Calculations on RuS2(100) with a TiO2(112) (I41/amd) overlayer with r²SCAN+rVV10 with HSE06 band edges yield a valence offset (film less substrate) of -2.23 eV and a conduction offset (film less substrate) of -0.390 eV.
With r²SCAN+rVV10, we obtain for MgO(100) covered by ZrB2(10-11) a shortest distance across of 2.37 Å and an interface dipole of 1.56 eV.
With r²SCAN+rVV10, we obtain for WB2(10-12) covered by hexagonal NbN(10-10) a work of separation of 2.74 J/m², a shortest distance across of 1.61 Å and a contact potential of 0.681 eV.
With HSE06 with r²SCAN's spin-orbit shift, we obtain for a MoS2/PtSTe van der Waals heterostructure a computed lower sheet's gap of 1.23 eV and a computed upper sheet's gap of 2.07 eV.
With r²SCAN+rVV10 with HSE06 band edges, we obtain for Cu(001) on Ca-ended CaSnO3(010) (orthorhombic perovskite structure) an electron barrier of 0.534 eV.
Calculations on a Ti5Si4(101) contact to BAs(110), coincidence cell 2 with r²SCAN+rVV10 with HSE06 band edges (remark: this method failed a lab check: a barrier's change between two metals on one substrate) yield an electron barrier of 1.21 eV and a hole barrier of 0.549 eV.
Calculations on MgB7(010) with a BaZrO3(110) overlayer with r²SCAN+rVV10 with HSE06 band edges yield a valence offset (film less substrate) of -3.45 eV and a conduction offset (film less substrate) of -0.925 eV.
With r²SCAN+rVV10 with HSE06 band edges, we obtain for SrN6(011) with a RbF(100) overlayer a valence offset (film less substrate) of -1.37 eV and a conduction offset (film less substrate) of 1.46 eV.